InSnSe3 (P-31m), sheet, 1 layer; r2SCAN+rVV10; cleaving energy: 0.2 J m⁻²
HgGa2Se2 (No. 12), (010) face, 3.7 Å thin film; DFT-PBEsol; electron affinity: 3.8 eV
SrGa2Te4 (No. 66); MACE-MPA-0 (machine-learned potential); G_H: 16.13 GPa; Young's modulus (Voigt–Reuss–Hill average): 39.84 GPa; Poisson's ratio (Voigt–Reuss–Hill average): 0.235; polycrystalline longitudinal elastic wave velocity v_l: 3.021 km/s; transverse elastic wave velocity in the polycrystal: 1.778 km/s; Θ_D (elastic): 180.6 K
MgTiAu4 (No. 65), (010) face, 12.9 Å thin film; MS-PBEl; calculated band-gap energy: 0.0 eV
kyanite (Al2SiO5), Sb at the Al position (site 4 of 4), sublattice concentration 1/8; DFT-HSE06; unit-cell edge length a: 5.744 angstrom; cell length b: 7.274 angstrom; cell length c: 8.099 angstrom; average nearest-neighbor distance at the 6-coordinate dopant site: 2.210 angstrom; relative variation of the volume per atom: 7.883 %
Zr2Ta2Se7S (Pm), close pair; PET-OMAD-S (machine-learned potential) (remark: doubtful: it includes the strain energy of another functional's geometry); defect pairing energy (negative when pairing is favourable): 0.013 eV
TiNi2Al (Fm-3m); DFT-HSE06; calculated band-gap energy: 0.0 eV [measured: band gap = 0 eV (Heusler, a metal, no gap)]
Heusler NbCo2Al, Ge at the Al position, sublattice concentration 1/8; PBEsol+DMFT; largest long-lived d-shell local moment in the paramagnetic state: 0.606 μ_B; largest equal-time local magnetic moment of any d shell: 1.708 μ_B